Simulation summary

Compound  Space group  System  Functional  Remark  Conduction-band effective mass [m0]  measured
Sb3As5Se12  Pm  -  r2SCAN+D3(BJ)  -  0.34  -
ordered Mg0.5Zn0.5S  Cm  -  TASK  doubtful: the differences between the cells may be largely numerical noise or rounding  0.30  -
Fe2Si7GeAs3P5  P1  -  r2SCAN  doubtful  0.59  -
B5P2AsSb2  P1  -  r2SCAN  -  0.29  -
K2Fe2AlGaH12  C2  -  PBEsol  -  1.31  -
NbNO  C2/m  -  r2SCAN  -  1.08  -
MgCa5Te5S  Cm  -  PBEsol  doubtful  0.36  -
tin telluride (Sn2Te5)  C2/m  -  HISS  -  0.21  -
CsSbF4  C2  -  r2SCAN+D3(BJ)-ATM  -  1.27  -
Be2Ge2PAs3  C2  -  r2SCAN  -  0.32  -
GaIn3TeSe2S  Pm  -  r2SCAN+D3(BJ)  -  0.16  -
barium magnesium aluminum arsenide (Ba2MgAl2As4)  C2/m  -  HSE12  -  0.31  -
NbSe2Br2  C2/m  two-dimensional (2D) nanosheet, 2 layers  r2SCAN+D3(BJ)  -  1.20  -
TiCs2Br5I  I4mm  -  HSE06  doubtful  2.30  -
CuAsO2  P-1  -  r2SCAN+D3(BJ)  -  1.03  -
Cu4Sb4Se3STe4  Pm  -  r2SCAN+D3(BJ)  -  0.12  -
magnesium mercury telluride (MgHg2Te3)  Cc  -  r2SCAN  -  0.06  -
BiSbS2I2  Pmn2_1  -  r2SCAN+D3(BJ)  -  0.36  -
WO2Cl2  Cc  two-dimensional (2D) nanosheet, 1 layer  rVV10  -  0.52  -
YGa3Cu4O8  C2/m  -  r2SCAN  -  0.49  -
Zr2Hf3S4Se6  Cm  -  rVV10  doubtful  0.53  -
In3Al2P3Sb2  Imm2  -  r2SCAN  -  0.11  -
MnK2GeF6  R-3  -  PBEsol+U  -  0.96  -
zinc selenide (ZnSe)  R-3m  -  rVV10  -  0.13  ZnSe (zincblende): electron mass = 0.17 m_e (density-of-states)